PbZrO3 (space group Pbam), Ga on Zr's site, with the pure elements as reservoirs by rev-vdW-DF2 with HSE06 band edges (remark: not checked against measurements) -> formation energy with Fermi level in mid gap 5.26 eV, most stable charge with Fermi level in mid gap -1 e
Si$_{2}$CN$_{4}$ (space group Aea2), Rh$_{\mathrm{C}}$, with the pure elements as reservoirs by HSE (remark: a hybrid suits this metal reservoir poorly; not checked against measurements) -> formation energy with Fermi level in mid gap 5.45 eV, most stable charge with Fermi level in mid gap 0.00 e, formation energy with Fermi level at valence band top (charge +1) 3.78 eV, formation energy with Fermi level at valence band top (charge 0) 5.45 eV, formation energy with Fermi level at valence band top (charge -1) 8.35 eV, formation energy with Fermi level at valence band top (charge -2) 12.23 eV
MgZnO2 (space group Pmc21), Cr on Zn's site, an ordered alloy, with the pure elements as reservoirs by rev-vdW-DF2 with HSE06 band edges (remark: an unsure finite-size correction; not checked against measurements) -> formation energy with Fermi level in mid gap -0.70 eV, most stable charge with Fermi level in mid gap 2 e
Al$_{2}$SbAs (space group P$\bar{4}$m2), Rh$_{\mathrm{Al}}$, an ordered alloy, with the pure elements as reservoirs by rev-vdW-DF2 with HSE06 band edges (remark: not checked against measurements) -> formation energy with Fermi level in mid gap 1.60 eV, most stable charge with Fermi level in mid gap 0.00 e
luzonite-type Ga$_{3}$AlAs$_{4}$, C$_{\mathrm{i}}$, an ordered alloy, with the pure elements as reservoirs by rev-vdW-DF2 with HSE06 band edges (remark: a lower state may be missing; not checked against measurements) -> formation energy with Fermi level in mid gap 4.64 eV, most stable charge with Fermi level in mid gap 0.00 e
B3 AlP, I$_{\mathrm{P}}$, with the pure elements as reservoirs by rev-vdW-DF2 with HSE06 band edges (remark: not converged with the cell's size; not checked against measurements) -> formation energy with Fermi level in mid gap 1.89 eV, most stable charge with Fermi level in mid gap 2 e
Ga$_{7}$AlAs$_{8}$ (space group F$\bar{4}$3m), Na$_{\mathrm{Al}}$, an ordered alloy, with the pure elements as reservoirs by r²SCAN with HSE06 band edges (remark: not checked against measurements) -> formation energy with Fermi level in mid gap 2.50 eV, most stable charge with Fermi level in mid gap -2 e
MgZnSe$_{2}$ (space group P$\bar{4}$m2), La$_{\mathrm{Mg}}$, an ordered alloy, with the pure elements as reservoirs by rev-vdW-DF2 with HSE06 band edges (remark: not checked against measurements) -> formation energy with Fermi level in mid gap -0.41 eV, most stable charge with Fermi level in mid gap 1 e
zinc-blende ZnS (space group F$\bar{4}$3m), Mn$_{\mathrm{Zn}}$, with the pure elements as reservoirs by HSE (remark: a hybrid suits this metal reservoir poorly; not checked against measurements) -> formation energy with Fermi level in mid gap -0.84 eV, most stable charge with Fermi level in mid gap 0.00 e, formation energy with Fermi level at valence band top (charge 0) -0.84 eV
Ga$_{3}$AlP$_{4}$ (space group P$\bar{4}$3m), Pt$_{\mathrm{Al}}$, an ordered alloy, with the pure elements as reservoirs by rev-vdW-DF2 with HSE06 band edges (remark: a lower state may be missing; not checked against measurements) -> formation energy with Fermi level in mid gap 2.14 eV, most stable charge with Fermi level in mid gap -1 e
GaAlSb$_{2}$ (space group P$\bar{4}$m2), C$_{\mathrm{Sb}}$, an ordered alloy, with the pure elements as reservoirs by rev-vdW-DF2 with HSE06 band edges (remark: not checked against measurements) -> formation energy with Fermi level in mid gap 1.56 eV, most stable charge with Fermi level in mid gap -1 e
zircon (ZrSiO$_{4}$), Cr$_{\mathrm{Si}}$, with the pure elements as reservoirs by HSE (remark: a hybrid suits this metal reservoir poorly; not checked against measurements) -> formation energy with Fermi level in mid gap 3.69 eV, most stable charge with Fermi level in mid gap 0.00 e, formation energy with Fermi level at valence band top (charge +2) 0.57 eV, formation energy with Fermi level at valence band top (charge +1) 1.76 eV, formation energy with Fermi level at valence band top (charge 0) 3.69 eV, formation energy with Fermi level at valence band top (charge -1) 7.44 eV